Calculations on Mo2Ge3 (C2/m, #12) with HSE06 yield a mean density of states in a window of roughly ±0.2 eV centred on EF of 0.340 states/eV per atom. With r2SCAN+D3(BJ), we obtain for Ra2LuMoO6 (Fm-3m) a mean density of states in a window of roughly ±0.2 eV centred on EF of 0.392 states/eV per atom. Calculations on Rh4Ni5 (I4/mmm) with HSE06 (remark: doubtful: the cells may be in different spin or electronic states, so their differences needn't come from the stated change) yield a mean density of states in a window of roughly ±0.2 eV centred on EF of 0.487 states/eV per atom and a spin polarisation in the vicinity of the Fermi level of -52.10 %. Calculations on the (001) surface of Cr4Ni (Fmmm) (9.9 Å film) with HSE06 yield a mean density of states in a window of roughly ±0.2 eV centred on EF of 0.719 states/eV per atom. Calculations on Ta10W (100) (C2/m, #12) (17.5 Å thick film) with r2SCAN yield a mean density of states in a window of roughly ±0.2 eV centred on EF of 1.065 states/eV per atom. With PBEsol, we obtain for CuAuO2 (10-10) (P63/mmc, #194) (7.7 Å thick film) a mean density of states in a window of roughly ±0.2 eV centred on EF of 0.597 states/eV per atom and a maximum site-projected spin moment of 0.000 Bohr magnetons. Calculations on Y2Rh2Zn (010) (C2/c, #15) (8.0 Å thick film) with r2SCAN+SOC yield a mean density of states in a window of roughly ±0.2 eV centred on EF of 0.556 states/eV per atom. With MS-B86bl, we obtain for a film with its surfaces parallel to the (110) planes of Au3Sn2Sb (ca. 13 Å thick, in the ordered crystal's own setting, outermost Sn sites occupied by Si) (remark: doubtful) a mean density of states in a window of roughly ±0.2 eV centred on EF of 0.408 states/eV per atom.